We ran r²SCAN on an In atom (bonded to 5 O; to 6 O without the defect; 2.52 Å from the defect) at an O vacancy holding two H (charge +2; as one H on metal and a hydroxyl; the missing O was bonded to 2 In, 1 Ga and 1 Zn; nearest metals Ga at 2.0 Å, In at 2.2 Å, Zn at 2.5 Å, In at 2.5 Å and Zn at 3.2 Å) in non-crystalline InGaZnO4 (remark: such values missed their lab check, which had only other elements; a learned potential made the glass) and found that its ¹¹⁵In quadrupole coupling C_Q (eQV_zz/h) is 244 MHz and its asymmetry parameter of the nuclear quadrupole interaction is 0.61.